Computed values

DFT-r2SCAN predicts that Mg6SeS2Te3 [P31m] has a mean electron mass of 0.25 electron masses.
DFT-r2SCAN gives a (11-20)-oriented In5As2Sb3 surface [R-3m] (film thickness 8.2 Å) (remark: doubtful: it includes the strain energy of another functional's geometry) a surface energy of 0.42 J/m².
r²SCAN+SOC gives tin substituting for germanium (Sn_Ge) (10-fold site) in LaGe5 [Immm] (1 in every 20 substituted) a density of states within about 0.4 eV of the Fermi level of 0.391 states/eV per atom.
DFT-r2SCAN gives a (100)-oriented Ba3Al2Ge2 surface [Immm] (film thickness 4.3 Å) a work function of 2.36 eV.
DFT-r2SCAN gives the (110) surface of IrCoGe2 [Fm-3m] (6.3 Å film) a work function of 4.72 eV.
DFT-HSE06 gives a (110)-oriented NiCuAl2 surface [Fm-3m] (film thickness 6.2 Å) a calculated band gap of 0.00 eV.
DFT-HSE06 gives the (100) surface of Zr2TiSi2 [P4/mbm] (6.8 Å film) a work function of 3.46 eV.
DFT-PBEsol gives Ga8N3As4Sb [P3m1] an energy of formation of -0.03 eV per atom.
DFT (LDA) predicts that a sheet of Re2SSe3 [P-1] (3-layer slab) has an electron affinity of 4.26 eV.
GAM gives TaNb2Mo3 [P4/mmm] a density of states within about 0.4 eV of the Fermi level of 0.823 states/eV per atom.
DFT-PBEsol predicts that Na2ThF6 [P-31m] (remark: without LO-TO splitting) has a top optical phonon of 511 cm⁻¹.
DFT (LDA) predicts that TaNi [P4/nmm] has a density of states within about 0.4 eV of the Fermi level of 0.567 states/eV per atom.
HISS+SOC gives the (100) surface of LaRuCoB2 [I-4m2] (9.4 Å film) a work function of 4.05 eV.
PET-OMAD-S (machine-learned potential) gives a (110)-oriented IrGe2 surface [Fm-3m] (film thickness 12.5 Å) a surface energy of 1.10 J/m².
TM gives a (100)-oriented Pt7Ag5 surface [P2/m] (film thickness 17.8 Å) (remark: doubtful: it includes the strain energy of another functional's geometry) a surface energy of 2.10 J/m².
PBEsol+U predicts that a (010)-oriented HgZnS2 surface [Pmc2_1] (film thickness 20.7 Å) (remark: doubtful: it includes the strain energy of another functional's geometry) has a surface energy of 0.25 J/m².
DFT-r2SCAN gives a (110)-oriented Nb2Ru3Al surface [P4/mmm] (film thickness 6.6 Å) a work function of 4.61 eV.
DFT-r2SCAN predicts that Pb5HgTe6 [C2/m] has a shortest distance between two atoms of 3.127 Å.
DFT-PBEsol gives La3Zn2Sn2 [Immm] a bulk modulus of 59 GPa.
r²SCAN+D3(BJ) predicts that the (110) surface of Y2V2O7 [C2/m] (10.7 Å film) (remark: doubtful: it includes the strain energy of another functional's geometry) has a surface energy of 1.13 J/m².
DFT-PBEsol predicts that a (100) film of ScIn4N5 (~7 Å thick ({310} of the parent cubic lattice), outermost In replaced by Y) has an electron affinity of 3.04 eV.
r²SCAN+SOC gives neutral carbon at an interstitial site (C_i) in Ag2GaAl6 [C2/m] (27-atom cell, μi = μi(pure element)) (remark: doubtful: it includes the strain energy of another functional's geometry) a defect formation energy of 1.23 eV.
WC predicts that Hf substituting for Nb in NbNi2 [Fd-3m] (1 in 8) has a density of states within about 0.4 eV of the Fermi level of 1.349 states/eV per atom, a spin polarisation near the Fermi level of 0.55 % and a largest spin moment on one atom of 0.142 μB.
DFT (LDA) gives InNiF6 [R-3] a calculated widest gap near the Fermi level of 0.317 eV and a calculated gap between filled and empty levels of 0.000 eV.